Relaxed structures from a DFT study of an O vacancy near the interface of Al2SiO5 on GaN(0001)

They can include metastable forms and reference structures, such as a clean host or a free molecule. Learned potentials proposed many of the starting structures, and made any amorphous part.

A periodic cell (Al60Ga150H8N150O151Si30), relaxed in HSE06:
549
Lattice="11.037 11.47 0 -11.92 11.47 0 0.5053 -0.5656 23.5528" pbc="T T T"
N -10.489 10.137 0.048
N -8.336 12.397 0.04
N 3.143 12.398 0.037
N 0.468 1.665 0.066
N 2.696 3.966 0.101
N -3.405 5.553 0.082
N -1.197 7.848 0.074
N -4.245 8.603 0.056
N 7.235 8.604 0.062
N 0.993 10.139 0.051
N -2.101 10.873 0.083
N 9.378 10.873 0.085
N 0.024 13.136 0.066
N 2.251 15.436 0.094
N -3.849 17.024 0.088
N -1.639 19.32 0.072
Ga 3.636 7.539 0.544
Ga -3.464 12.198 0.498
Ga 8.016 12.199 0.498
Ga -6.538 12.965 0.501
Ga 4.942 12.966 0.497
Ga 7.131 15.202 0.546
Ga 3.192 19.006 0.538
Ga 1.421 5.301 0.64
Ga -1.607 6.008 0.621
Ga -4.788 6.822 0.629
Ga -5.634 9.833 0.566
Ga 5.847 9.836 0.57
Ga -8.665 10.557 0.598
Ga 2.815 10.56 0.6
Ga -4.349 15.204 0.553
Ga -7.411 15.988 0.591
Ga 4.065 15.985 0.582
Ga 0.975 16.771 0.635
Ga -2.05 17.48 0.622
Ga -5.228 18.295 0.638
Ga -0.794 3.004 0.65
Ga 0.585 8.334 0.664
Ga -2.545 9.083 0.728
Ga -11.814 11.382 0.723
Ga -0.336 11.383 0.722
Ga -9.678 13.664 0.699
Ga 1.799 13.665 0.694
Ga -1.237 14.476 0.65
Ga 0.142 19.803 0.664
Ga -2.985 20.554 0.733
N -3.881 3.74 2.515
N -7.865 7.562 2.536
N 3.616 7.564 2.54
N -5.635 9.882 2.531
N 5.846 9.882 2.535
N -3.453 12.161 2.482
N 8.027 12.16 2.482
N -6.525 12.917 2.483
N 4.955 12.916 2.479
N -4.324 15.211 2.522
N -0.791 2.98 2.596
N 1.427 5.297 2.589
N -1.655 6.04 2.576
N -4.759 6.809 2.585
N 0.561 8.334 2.595
N -2.535 9.101 2.643
N -8.724 10.619 2.56
N 2.757 10.619 2.561
N -11.827 11.38 2.64
N -0.349 11.38 2.638
N -9.63 13.664 2.622
N 1.849 13.664 2.618
N -1.234 14.452 2.596
N -7.41 15.97 2.56
N 4.067 15.968 2.554
N 0.983 16.766 2.586
N -2.097 17.511 2.578
N -5.199 18.281 2.592
N 0.117 19.804 2.595
N -2.975 20.571 2.647
Ga -2.57 2.468 3.176
Ga 2.751 3.998 3.201
Ga -0.337 4.768 3.216
Ga -3.436 5.525 3.182
Ga -6.536 6.288 3.172
Ga 4.944 6.29 3.179
Ga 1.884 7.064 3.238
Ga -1.207 7.818 3.234
Ga -4.326 8.593 3.205
Ga 7.154 8.594 3.213
Ga -7.401 9.34 3.179
Ga 4.079 9.341 3.182
Ga -10.477 10.116 3.24
Ga 1.002 10.117 3.238
Ga -2.132 10.9 3.226
Ga 9.348 10.9 3.23
Ga -5.208 11.658 3.172
Ga 6.273 11.658 3.172
Ga -8.277 12.395 3.201
Ga 3.203 12.397 3.198
Ga -3.013 13.939 3.178
Ga -6.088 14.699 3.169
Ga 5.391 14.699 3.162
Ga 2.307 15.469 3.196
Ga -0.779 16.239 3.218
Ga -3.877 16.996 3.19
Ga 1.441 18.533 3.235
Ga -1.648 19.288 3.239
Ga 0.526 1.702 3.254
Ga 0.084 13.173 3.251
N -2.556 2.463 5.133
N -3.433 5.524 5.14
N -6.534 6.29 5.132
N 4.947 6.29 5.138
N -7.409 9.351 5.144
N 4.073 9.351 5.146
N -5.203 11.653 5.134
N 6.278 11.652 5.135
N -2.999 13.934 5.135
N -6.088 14.7 5.128
N 5.391 14.7 5.122
N -3.874 16.994 5.148
N 0.537 1.696 5.199
N 2.744 3.99 5.159
N -0.335 4.76 5.161
N 1.87 7.064 5.182
N -1.212 7.83 5.179
N -4.325 8.594 5.157
N 7.157 8.594 5.165
N -10.493 10.122 5.187
N 0.988 10.123 5.184
N -2.117 10.893 5.171
N 9.362 10.891 5.176
N -8.29 12.401 5.159
N 3.19 12.402 5.156
N 0.095 13.167 5.195
N 2.3 15.46 5.154
N -0.778 16.231 5.164
N 1.426 18.533 5.179
N -1.654 19.299 5.184
Ga 0.093 -0.089 5.831
Ga 2.311 2.21 5.813
Ga -0.793 2.978 5.787
Ga -3.883 3.737 5.764
Ga 4.511 4.511 5.779
Ga 1.432 5.272 5.795
Ga -1.663 6.036 5.773
Ga -4.772 6.801 5.766
Ga 6.707 6.801 5.775
Ga -7.837 7.567 5.795
Ga 3.645 7.568 5.801
Ga 0.556 8.343 5.824
Ga -2.557 9.101 5.791
Ga 8.924 9.1 5.803
Ga -5.651 9.867 5.788
Ga 5.83 9.867 5.795
Ga -8.725 10.619 5.821
Ga 2.756 10.62 5.818
Ga -0.349 11.382 5.826
Ga -3.441 12.161 5.795
Ga 8.039 12.16 5.798
Ga -6.53 12.925 5.783
Ga 4.951 12.925 5.779
Ga 1.869 13.68 5.808
Ga -1.235 14.448 5.786
Ga -4.325 15.207 5.772
Ga 4.068 15.98 5.769
Ga 0.99 16.743 5.795
Ga -2.105 17.507 5.783
Ga 0.113 19.811 5.827
N -0.785 2.979 7.737
N -3.881 3.733 7.717
N 4.504 4.513 7.733
N 1.434 5.275 7.74
N -1.651 6.038 7.714
N -4.777 6.8 7.718
N 6.703 6.798 7.726
N -7.838 7.562 7.74
N 3.646 7.563 7.746
N -2.555 9.097 7.744
N -5.656 9.87 7.742
N 5.827 9.867 7.75
N -3.431 12.159 7.745
N 8.051 12.157 7.748
N -6.544 12.931 7.732
N 4.941 12.931 7.727
N -1.227 14.447 7.735
N -4.325 15.202 7.727
N 4.06 15.98 7.722
N 0.993 16.748 7.743
N -2.094 17.509 7.727
N 0.084 -0.093 7.795
N 2.304 2.206 7.783
N 0.565 8.36 7.774
N 8.93 9.093 7.758
N -8.737 10.614 7.786
N 2.748 10.616 7.782
N -0.358 11.377 7.789
N 1.861 13.674 7.777
N 0.122 19.825 7.777
Ga -3.43 5.534 8.302
Ga -1.209 7.825 8.349
Ga -5.211 11.665 8.35
Ga -3.874 17.003 8.315
Ga 0.521 1.699 8.391
Ga -2.546 2.475 8.371
Ga 2.752 4.008 8.394
Ga -0.328 4.763 8.353
Ga -6.538 6.28 8.395
Ga 4.945 6.282 8.412
Ga 1.887 7.059 8.384
Ga -4.329 8.582 8.361
Ga 7.155 8.578 8.373
Ga -7.412 9.326 8.421
Ga 4.069 9.328 8.428
Ga -2.134 10.87 8.417
Ga 9.347 10.869 8.429
Ga 6.272 11.664 8.352
Ga -8.286 12.391 8.412
Ga 3.198 12.394 8.406
Ga 0.08 13.167 8.388
Ga -2.987 13.945 8.372
Ga -6.104 14.715 8.372
Ga 5.378 14.718 8.36
Ga 2.309 15.475 8.387
Ga -0.769 16.229 8.352
Ga 1.443 18.532 8.394
Ga -1.644 19.294 8.373
Ga -10.499 10.133 8.467
Ga 0.988 10.141 8.462
N -3.408 5.547 10.228
N -3.853 17.011 10.243
N -2.533 2.492 10.331
N -0.312 4.76 10.304
N 1.89 7.057 10.314
N -1.18 7.813 10.28
N -4.341 8.571 10.305
N 7.149 8.563 10.316
N -5.219 11.695 10.277
N 6.266 11.692 10.278
N -2.97 13.961 10.333
N -6.113 14.724 10.323
N 5.371 14.735 10.307
N -0.751 16.221 10.301
N 1.449 18.53 10.328
N -1.605 19.277 10.312
N 0.501 1.699 10.355
N 2.74 4.011 10.361
N 4.941 6.26 10.373
N -7.413 9.296 10.371
N 4.069 9.3 10.38
N -2.176 10.861 10.395
N 9.309 10.86 10.411
N -8.295 12.379 10.387
N 3.197 12.389 10.374
N 0.06 13.162 10.352
N 2.295 15.474 10.355
N 4.495 17.727 10.353
N -10.52 10.165 10.472
N 0.974 10.178 10.47
Ga -3.883 3.794 10.85
Ga -1.651 6.044 10.841
Ga -2.089 17.502 10.844
Ga 2.285 2.215 10.886
Ga -4.764 6.775 10.881
Ga 6.718 6.774 10.914
Ga 0.571 8.329 10.923
Ga -5.643 9.883 10.9
Ga 5.843 9.878 10.908
Ga 4.96 12.938 10.938
Ga 1.843 13.674 10.882
Ga -4.326 15.254 10.856
Ga 0.99 16.772 10.95
Ga -0.783 3.013 10.968
Ga 1.432 5.307 10.959
Ga -2.567 9.019 10.99
Ga 8.918 9.016 11.009
Ga -0.44 11.407 11.037
Ga 11.046 11.415 11.043
Ga -3.486 12.188 10.952
Ga 7.996 12.186 10.96
Ga -6.534 12.929 10.951
Ga -1.218 14.475 10.972
Ga 4.053 15.976 11.038
Ga 0.143 19.795 10.985
Ga 4.498 4.507 11.062
Ga -7.841 7.52 11.11
Ga 3.628 7.526 11.111
Ga -8.689 10.576 11.085
Ga 2.809 10.595 11.103
H -2.424 8.666 12.476
H -2.847 20.116 12.494
O -5.575 10.329 12.626
O 6.017 10.293 12.626
O 2.214 2.119 12.746
O -3.904 3.829 12.698
O -1.688 5.687 12.687
O -4.635 6.405 12.667
O 0.901 8.21 12.722
O 1.788 13.549 12.743
O -4.364 15.277 12.704
O -2.121 17.112 12.683
O -5.049 17.873 12.705
O -3.613 12.545 12.822
O 7.914 12.556 12.828
O -6.522 13.241 12.831
O 5.017 13.289 12.799
O 0.735 16.948 12.847
O 0.567 19.703 12.798
O -0.363 0.387 12.908
O -0.388 3.176 12.873
O 4.183 4.179 12.912
O 1.187 5.454 12.864
O 3.538 7.106 12.887
O -8.37 10.332 12.873
O 3.292 10.482 12.872
O -0.857 11.848 12.89
O -0.805 14.627 12.877
O 3.705 15.623 12.905
O 3.13 18.522 12.882
Al -4.85 13.716 13.417
Al 6.676 13.731 13.413
Al 0.603 1.813 13.518
Al -0.348 4.849 13.481
Al -3.284 5.435 13.494
Al 0.168 13.237 13.51
Al -0.768 16.3 13.479
Al -3.709 16.879 13.488
Al 3.42 13.708 13.598
Al -8.124 13.552 13.659
Al 2.189 6.603 13.817
Al 1.689 18.166 13.769
Al -2.443 11.656 13.868
Al 9.079 11.655 13.876
O -3.366 10.087 13.973
O 8.173 10.09 13.989
Si 6.486 10.042 14.107
Si -5.055 10.068 14.09
Si 0.549 8.806 14.167
Si 0.293 20.446 14.247
Al -5.13 7.035 14.27
Al 6.43 7.025 14.335
Si 4.319 4.702 14.448
O 1.346 10.179 14.448
Si -8.812 10.587 14.389
Si 2.867 10.802 14.374
Si 3.816 16.242 14.43
O -0.981 8.865 14.505
O -1.277 20.594 14.492
O -3.356 7.035 14.604
O -5.535 8.637 14.629
O -8.717 12.19 14.608
O -3.692 18.55 14.595
O 5.976 8.622 14.655
O 3.006 12.372 14.655
O 5.594 5.561 14.848
Al -2.653 8.636 14.829
Al 8.975 8.683 14.815
O 5.104 17.068 14.824
O -2.699 4.49 14.86
O -3.183 15.959 14.887
O 1.171 7.519 15.05
O 2.999 5.472 15.111
O -4.835 13.865 15.087
O 6.69 13.876 15.084
O -7.856 14.634 15.121
O 3.645 14.726 15.123
O 2.493 16.982 15.089
O 0.729 19.033 15.095
O 0.738 1.782 15.2
O -5.453 11.178 15.162
O 6.072 11.166 15.159
O 0.327 13.172 15.182
O -0.272 5.253 15.262
O -0.733 16.723 15.251
O -2.233 12.231 15.444
O 9.281 12.229 15.453
O -7.962 10.211 15.826
O 3.57 10.29 15.829
Si -1.702 4.767 16.021
Si -2.157 16.232 16.024
Al 0.113 6.766 16.418
O -2.877 9.255 16.391
O 8.664 9.258 16.388
Al -0.323 18.227 16.417
Al 1.085 0.838 16.541
Al -6.306 11.081 16.644
Al 5.193 11.087 16.634
Al 0.654 12.321 16.582
Si -5.256 13.894 16.586
Si 6.248 13.91 16.576
O -10.688 10.56 16.722
Al 3.222 13.863 16.726
O -1.364 3.379 16.842
O -6.629 12.981 16.842
O 4.888 12.984 16.823
Al -8.312 13.894 16.81
O -1.82 14.841 16.842
O -1.773 6.122 16.947
O 0.798 10.603 16.884
O 1.818 3.502 16.986
Al 2.809 5.063 16.973
Al -2.434 12.822 16.998
Al 9.058 12.832 16.997
O 1.31 14.985 16.955
Al 2.327 16.505 16.951
O -2.212 17.577 16.96
O -5.31 15.345 17.232
O 6.157 15.356 17.227
O -9.233 12.44 17.319
O 2.277 12.465 17.307
O 1.48 6.189 17.406
O -0.289 8.167 17.38
Al -8.805 10.631 17.366
Al 2.68 10.648 17.381
O 1.024 17.652 17.419
O -0.763 19.632 17.36
O -4.147 13.072 17.535
O 7.351 13.091 17.533
Al 0.249 3.242 17.666
O 3.9 6.614 17.703
O 6.719 6.769 17.736
Al -0.221 14.719 17.69
O 3.559 15.347 17.735
O 3.451 18.079 17.695
O 4.033 3.908 17.758
O -4.765 6.768 17.758
Si -3.327 9.701 17.817
Si 8.173 9.703 17.803
O -4.939 10.132 17.768
O 6.561 10.131 17.754
O -0.157 1.393 17.852
O -0.613 12.864 17.871
Si -0.037 20.914 17.878
Si 0.416 9.439 17.962
O -9.458 9.062 18.143
Al -3.039 6.729 18.224
O 2.044 9.064 18.189
O -7.259 10.791 18.195
O 4.239 10.801 18.197
O -2.544 11.188 18.22
O 8.942 11.195 18.221
Al -3.475 18.201 18.22
Al 1.972 18.799 18.44
Si -6.162 6.89 18.53
Si 5.333 6.901 18.528
Al 2.417 7.331 18.451
Al 5.106 15.545 18.595
Al -6.335 15.563 18.61
O -3.013 8.442 18.794
O 8.469 8.444 18.787
O -0.147 4.092 19.126
O -0.61 15.572 19.148
O -0.609 21.731 19.109
Al -6.033 10.051 19.214
Al 5.467 10.06 19.207
O -0.222 10.205 19.196
Al -1.164 11.625 19.242
Al 10.327 11.645 19.229
O -2.623 5.307 19.264
O -6.511 8.299 19.276
O 4.989 8.308 19.268
O -3.089 16.781 19.274
Al -4.382 13.197 19.398
Al 7.105 13.202 19.394
O -2.302 2.54 19.456
O -2.76 14.016 19.46
Si -1.69 4.084 19.645
O 5.391 5.594 19.56
O 5.756 14.284 19.643
O 4.922 17.045 19.555
O -5.723 14.287 19.652
Si -2.156 15.56 19.66
O -4.824 11.549 19.979
O 6.666 11.549 19.975
O 1.629 18.441 20.048
O 2.072 6.958 20.052
O -0.781 0.903 20.89
O -1.232 12.375 20.896
O -6.133 10.018 21.076
O 5.352 10.021 21.074
O 1.425 2.572 21.328
O -1.326 3.814 21.275
O 2.328 4.729 21.327
O -2.087 7.303 21.316
O -10.181 11.096 21.311
O 1.3 11.097 21.317
O 7.228 13.458 21.342
O 0.976 14.043 21.323
O -1.788 15.288 21.288
O 1.877 16.201 21.318
O -2.532 18.773 21.316
O -5.131 7.489 21.357
O 6.348 7.497 21.366
O -8.559 9.038 21.377
O 2.923 9.04 21.378
O -3.45 9.838 21.35
O 8.035 9.84 21.353
O -4.257 13.452 21.351
O -7.31 14.087 21.427
O 4.167 14.104 21.419
Al -2.033 2.148 21.523
Al -5.822 5.871 21.513
Al 5.662 5.878 21.523
O 0.301 6.034 21.488
Si 2.41 6.36 21.504
O 4.046 6.684 21.512
Al -6.877 8.434 21.539
Al 4.607 8.441 21.544
O 0.232 8.65 21.466
Si -4.729 10.79 21.482
Si 6.756 10.793 21.48
Al -2.482 13.617 21.532
Si -5.68 14.406 21.525
Si 5.8 14.41 21.512
O -5.235 15.95 21.512
O 6.251 15.953 21.504
O -0.143 17.509 21.484
Si 1.963 17.832 21.497
O 3.6 18.15 21.511
O -0.222 20.13 21.457
Al 0.473 4.236 21.602
Al 0.021 15.708 21.592
Al -3.554 8.126 21.712
Al 7.926 8.129 21.72
Al 0.835 0.994 21.763
Al 3.054 3.21 21.81
Si -9.965 9.592 21.826
Si 1.518 9.593 21.831
Al 0.388 12.464 21.762
Al 2.606 14.684 21.802
Si -0.602 7.318 21.872
Si -1.047 18.793 21.87
H -2.94 5.002 22.616
H -1.591 10.227 22.62
H 9.887 10.226 22.622
H -7.883 11.834 22.575
H 3.595 11.832 22.572
H -3.384 16.472 22.622
N -4.745 11.126 23.254
N 6.736 11.128 23.253
N -2.009 1.934 23.424
N 2.315 6.527 23.381
N -2.454 13.404 23.431
N -5.605 14.161 23.427
N 5.873 14.161 23.418
N 1.869 17.996 23.377
N 0.213 4.174 23.531
N -6.009 5.716 23.536
N 5.471 5.719 23.543
N -6.852 8.741 23.502
N 4.628 8.744 23.506
N -0.232 15.646 23.526
